DFT results

La3 O24 Ru4 Sr5 Ta4 in P1, (11-1) surface plane | DFT-r2SCAN | E_surf 1.22 J/m²
Ac1 Ga1 Ni1 in P4/nmm, (001) surface plane, NSP calculation | DFT-r2SCAN | E_surf 0.41 J/m²
Mo2 Nb2 O11 in Pmn2_1, (110) surface plane | DFT-r2SCAN | E_surf 0.65 J/m²
Co3 Sb4 Ta3 in I-43d, (100) surface plane, NSP calculation | r²SCAN+rVV10 (remark: may be polar) | E_surf 1.33 J/m²
Bi1 O3 Rb3 in P2_13, (201) surface plane | DFT-r2SCAN | E_surf 0.30 J/m²
P1 Re1 Si1 in P3m1, (11-20) surface plane | DFT-r2SCAN | E_surf 1.90 J/m²
Ni8Cr2O11 in P-1, (010) surface | r²SCAN+U | E_surf 2.14 J/m²
Ag1 Cd1 Te3 Zn1 in C2/m, (11-8) surface plane | r²SCAN+rVV10 | E_surf 0.33 J/m²
Be1 Te4 Zn3 in I-42m, (001) surface plane | r²SCAN+rVV10 | E_surf 0.65 J/m²
Sr5Hf2N6 in C2/m, (201) surface | DFT-r2SCAN (remark: perhaps lowered by a distortion) | E_surf 0.61 J/m²
Sc7Pd39Sn8SiB in Imm2, (110) surface | DFT-r2SCAN | E_surf 1.32 J/m²
C21 Sc17 Ta4 Ti4 in P-1, (01-1) surface plane | DFT-r2SCAN | E_surf 2.08 J/m²